Within r2SCAN+rVV10, Tm-doped antipolar orthorhombic Pbca Hf0.5Zr0.5O2 with 12.5% Tm on the cation sites and 3.12% charge-compensating O vacancies on the O sites (σ = 0, single SQS configuration, Hf14Zr14Tm4O62) is found to have a Q_Bader(Tm), mean of 2.21 e, a Q_Bader(Hf), mean of 2.72 e, a Q_Bader(Zr), mean of 2.68 e and a Q_Bader(O), mean of -1.36 e.